DFT results

Formula & Symmetry & Theory & Result \\
\hline
V2NiSe6 & C2/m & r2SCAN+rVV10 & avg. Bader charge (Ni) 0.34 e; avg. Bader charge (V) 1.39 e; avg. Bader charge (Se) -0.52 e \\
Co2K3O4 & C2/c & r2SCAN+U shifted to the HSE06 gap & calculated absorption onset energy minus bandgap 0.09 eV; direct absorption onset at α = 10 μm⁻¹ 2.72 eV; linear absorption coefficient (direct transitions, 589 nm) 0.00 per μm; η_max of an ideal 0.5 μm thick solar cell (direct transitions only) 8.4 % \\